Calculated properties

At the TASK level, substitutional P at the C site near the interface between SiO₂ and the polar faces of 4H-SiC (depth 3.8 Å in the 4H-SiC, SiO₂ on Si-face (0001), interface 1) (remark: one site in one model; the same calculation in HSE06 missed its lab check) shows a trap energy E_T − E_V for the +1/0 transition, with E_V of 4H-SiC of 2.95 eV.